DFT results

Crystal & Symmetry & System & Method & Remark & Computed E_gap [eV] & experimental value \\
\hline
GdSbO4 & I41/a & - & HSE06 & - & 4.21 & - \\
Pd3Zn8 & C2/m & - & PBEsol & - & 0.00 & - \\
ZrTi3O8 & Pm & +1.2% uniaxial strain along [010] & HSE06 & - & 4.12 & - \\
monoclinic Si2H7NS & Cc, No. 9 & - & GW (G0W0 from HSE06) & - & 5.27 & - \\
tetragonal PdNiSn2 & P4mm, No. 99 & (001) in-plane biaxial strain of +4.5%, no out-of-plane cell relaxation & LDA & - & 0.00 & - \\
monoclinic Cu4ZrSnSe6 & Cm, No. 8 & - & r2SCAN & doubtful: the gap is so narrow that the bands may be crossed or inverted & 0.03 & - \\
orthorhombic MgHg2Zn2Te5 & Imm2, No. 44 & - & r²SCANh & - & 1.19 & - \\
orthorhombic Lu4AsTe3 & Cmmm, No. 65 & pressurized to 1 GPa & MS-B86bl & - & 0.00 & - \\
pyrite palladium diselenide & - & +2% strain along the [010] axis, no transverse cell relaxation & TM & - & 0.00 & PdSe2 (orthorhombic, Pbca): band gap 0.4 eV (polycrystal, thermal gap, p-type) \\
orthorhombic Ga2CrTeO8 & Cmmm, No. 65 & ε_biax = +1.2% in the (001) plane & HSE06 & - & 2.06 & - \\
monoclinic C2N4O4S3 & C2/c, No. 15 & (001) in-plane biaxial strain of -3%, no out-of-plane cell relaxation & r²SCAN+D3(BJ) & - & 1.81 & - \\
CsPH & P1 & - & HSE06 & - & 2.74 & - \\